Computed values

C10H22Cl6Ga2Se2 [P-1, no. 2] by r2SCAN + spin-orbit coupling => bandgap (r2SCAN, SOC included) 4.75 eV
BaCrOsO6 [P312, no. 149] by DFT (r2SCAN) => electron occupation of the 2p subshell per oxygen atom 4.9, barycentre of the filled part of the O 2p band referenced to the valence band edge E_v -4.05 eV
Li6MgO4 [P42/nmc, no. 137] by DFT (r2SCAN) => theoretical direct band gap 5.36 eV
TiVRu2 [P4/mmm, no. 123] by DFT (r2SCAN) => mean net atomic charge of Ti from Bader analysis 1.45 e, mean net atomic charge of V from Bader analysis 1.09 e, mean net atomic charge of Ru from Bader analysis -1.27 e
Na4Pd(PO4)2 [C2/m, no. 12] by DFT (r2SCAN) => principal component of the electric field gradient at the phosphorus site 3.48 ×10²¹ V/m², η of the EFG at P 0.69
Ag4SeF [P21/m, no. 11] by DFT (r2SCAN) => principal component of the electric field gradient at the selenium site -15.8 ×10²¹ V/m², η of the EFG at Se 0.42, principal component of the electric field gradient at the fluorine site 7.26 ×10²¹ V/m², η of the EFG at F 0.23
Zr3FeGa3 [C2/m] by DFT (r2SCAN) => minimum Fe–Ga interatomic distance 2.39 angstrom, shortest Ga–Ga distance 2.49 angstrom, minimum Zr–Ga interatomic distance 2.77 angstrom
PbBi2Ta2O9 [Cmcm] by DFT (r2SCAN) => mean net atomic charge of Pb from Bader analysis 1.46 e, mean net atomic charge of Bi from Bader analysis 1.98 e, mean net atomic charge of Ta from Bader analysis 3.02 e, mean net atomic charge of O from Bader analysis -1.27 e
Co3Se4 [C2/m] by DFT (r2SCAN) => CIELAB lightness 75, a* (CIELAB colour) -1, b* value 4, metric chroma C*_ab 4
La2Ge2Bi [Cmmm, no. 65] by r2SCAN+rVV10 => elastic shear modulus 20.5 GPa, Young's modulus E 55.6 GPa, Poisson's ratio ν 0.36, ρ 7.78 g/cm^3, hydrostatic bulk modulus 64.4 GPa, universal anisotropy index A^U 5.0
Cs3Ac3PuO8 [R-3m, no. 166] by r2SCAN+U => electron occupation of the 5p subshell per cesium atom 5.9, barycentre of the filled part of the Cs 5p band referenced to the valence band edge E_v -8.79 eV, electron occupation of the 6d subshell per actinium atom 1.1, barycentre of the filled part of the Ac 6d band referenced to the valence band edge E_v -2.51 eV, electron occupation of the 5f subshell per actinium atom 0.4, barycentre of the filled part of the Ac 5f band referenced to the valence band edge E_v -1.95 eV
SrMnO3 [C2/c, no. 15] by r2SCAN+U => electron effective mass 3.10 m0